Computed values

compound; symmetry; case; functional; remark; result
monoclinic hafnium(IV) oxide; P21/c, no. 14; iron interstitial defect, charge +3, spin 3/2, about Ci symmetry, nucleus: O with 4 Hf at 2.16 to 2.28 Å, 2.58 Å from the atom with the most spin, mean of 2 alike; HSE06; -; "isotropic ¹⁷O HFCC -5.06 MHz; anisotropic ¹⁷O hyperfine coupling constant b (A∥ = a + 2b) -2.06 MHz; e²qQ/h for ¹⁷O 1.39 MHz; electric field gradient asymmetry parameter 0.78; net unpaired spin inside the atomic Voronoi polyhedron 0.027 electrons; l = 0 projected spin population in the atom's PAW sphere 0.002 electrons"
clean RuAl(110) slab; -; reacted H2S (split into S (on Al and Ru) and 2 × H (on Ru)), coverage = 1.00/nm2; r2SCAN on r2SCAN+rVV10 geometries; other products may be lower; work function after adsorption 4.91 eV
dipolar dissociation (DD) channel e⁻ + ReH3 → H⁻ + [ReH2]⁺ + e⁻ (gas phase); -; -; ωB97M-V//ωB97X-D3(BJ); "not checked against measurements; a ground state's spin is unsure"; thermodynamic threshold (T = 0 K) 9.46 eV
amorphous In-Zn-O with In:Zn = 1:5; -; "O atom (bonded to 2 In and 2 Zn; 3.06 Å from the defect) at an O vacancy holding two H (charge +2; as one H on metal and a hydroxyl; the missing O was bonded to 3 In; nearest metals In at 2.1 Å, In at 2.2 Å, In at 2.9 Å, Zn at 3.5 Å and In at 3.6 Å)"; LAK on r2SCAN geometries; "such values missed their lab check; a learned potential made the glass"; ¹⁷O quadrupolar coupling constant C_Q -3.37 MHz
InGaZnO4 (amorphous); -; O atom (neighbours Ga at 1.84 Å (which has 5 O), Ga at 1.85 Å (4 O), Zn at 1.91 Å (4 O)), defect-free, melt-quenched sample 7, broadened by 1 eV, energy scale aligned to the experimental peak of ZnO; LAK with a full core hole on r2SCAN geometries; "not checked against measurements; a learned potential made the glass"; "O K-edge absorption cross section at the 1st of 2 peaks 1.38 Mb; peak absorption cross section at the oxygen K edge (2nd peak out of 2) 1.15 Mb"
OsTiP; P-62m, no. 189; r2SCAN lattice parameters and atomic positions; HSE06 + Boltzmann transport with a constant mean free path; not checked against measurements; "orbital magnetoresistance with the field perpendicular to the current (three-axis average, field × mean free path = 100 T nm) 1.6 %; orbital magnetoresistance with the field perpendicular to the current (three-axis average, field × mean free path = 1000 T nm) 30 %; three-axis-averaged longitudinal orbital magnetoresistance at Bλ = 100 T·nm 0.65 %; three-axis-averaged longitudinal orbital magnetoresistance at Bλ = 1000 T·nm 12 %"
the gas-phase dissociation HOCl → OH + Cl; -; -; r2SCAN-D4//ωB97X-D3(BJ); not checked against measurements; 0 K bond dissociation energy 2.28 eV
Si(100)-(2×1):H with H–Si–Si–H dimers; -; "O atom (in C10H14IrO4; bonded to C and Ir; one of 4 alike) of the adsorbed product of the step Si-H* + Ir(acac)3 → Si-Ir(acac)2* + Hacac, coverage = 0.85/nm2"; r2SCAN on r2SCAN+rVV10 geometries; the product may have lower forms; "initial-state Bader charge of O (no core hole) -1.11 e; initial-state ΔBE(O 1s) range across like atoms (max − min) 0.10 eV"
Rh2Si(102) slab; Pnma, no. 62; outer planes as cut: Rh/Rh/Rh/Si at depths of 0.0/0.4/0.9/1.1 Å, axes: 5.5 × 3.9 × 7.4 Å; optB88-vdW//rev-vdW-DF2; not checked against measurements; work function Φ 4.93 eV
bare Ru(0001); -; "HfCl4 adsorbed on a full inhibitor layer of diethyl disulfide (bound by Et2S2 → 2 C2H5S*; 2.5 per nm²), 1.57 nm² cell, gas at 10 Pa"; transition-state theory on optB88-vdW//r2SCAN+rVV10; "not checked against measurements; it binds more strongly between the inhibitors; rates may be too high at low temperature; the inhibitors move aside, over an unknown barrier; with estimated vibrations"; log10 of the fractional coverage of physisorbed or chemisorbed intact molecules in equilibrium with the gas at 250 °C, not counting reactions -8.0
bare W(110) slab; -; "reaction IMe → C5H7N2* + H* (by C-H scission; IMe = 1,3-dimethylimidazol-2-ylidene), 1.13 nm² surface unit cell"; rev-vdW-DF2//r2SCAN+rVV10; not checked against measurements; E(adsorbed products) − E(separated reactants), with the surface annealed -3.88 eV
CuAu-I ordered InGaAs2; P-4m2; H migration by the interstitial mechanism, an ordered alloy, path: the lowest for long-range travel along one line, charge +1; r2SCAN; "a rival form or path lies close; not checked against measurements"; "migration barrier at a hydrostatic volumetric strain of -1.5% 0.602 eV; migration barrier at a hydrostatic volumetric strain of +1.5% 0.705 eV; E_m at -2% biaxial (001) in-plane strain 0.493 eV; E_m at +2% biaxial (001) in-plane strain 0.823 eV; activation energy for migration in the most favorable orientation, uniaxially stressed to -1% strain along [100] in tetragonal-cell indexing 0.598 eV; activation energy for migration in the most favorable orientation, uniaxially stressed to +1% strain along [100] in tetragonal-cell indexing 0.682 eV"
SiGe (F-43m) with B on 3.12% of the Si sites (7.3×10²⁰ cm⁻³); -; ordered alloy, periodic array of neutral dopants, at the undoped r2SCAN lattice, no spin-orbit coupling; TASK on r2SCAN geometries; not checked against measurements; "ΔE_V on doping (host-core aligned) 0.084 eV; unfolded spectral weight of the valence band maximum 99 %; B character of the VBM 1.7 %; ΔE_C on doping (host-core aligned) 0.065 eV; Bloch spectral weight of the CB edge 100 %; atom-projected weight of B at the conduction band edge E_C 0.8 %"
alpha-cristobalite SiO2 (101) surface, single silanol coverage 4.9 /nm²; -; "reaction O-H* + O-BCl2* → (O)2BCl* + HCl (later ligand exchange; following O-H* + BCl3 → O-BCl2* + HCl; the grafted B is bonded to one O of the surface), surface cell area 1.63 nm²"; HSE06-D3(BJ)//r2SCAN+rVV10; not checked against measurements; "ΔE_rxn (separated products) 0.53 eV; surface reaction energy excluding product desorption 0.14 eV; desorption energy E_des (gaseous product) 0.38 eV"
gas-phase reaction Mo(acac)3 → Mo(acac)2 + acac; -; acac: acetylacetonato; a collision-limit estimate on ωB97M-V//PBE0-D3(BJ); not checked against measurements; "upper limit of log10 k∞ (k∞ in s⁻¹) at 200 °C -22.5; upper limit of log10 k∞ (k∞ in s⁻¹) at 300 °C -14.8; upper limit of log10 k∞ (k∞ in s⁻¹) at 400 °C -9.4"
amorphous phase of Si2N2O; -; reaction Si-O + H2O → Si-OH + H-O of one molecule with one Si-O bond, single site chosen for a low-energy transition state: bond length 1.63 Å, Si under attack with 3 O and 1 N neighbors, departing O with 2 Si neighbors and a bond angle of 120°; r2SCAN+rVV10; "not checked against measurements; a learned potential made the glass"; ΔE(free molecule + empty glass → pre-reaction complex) -0.69 eV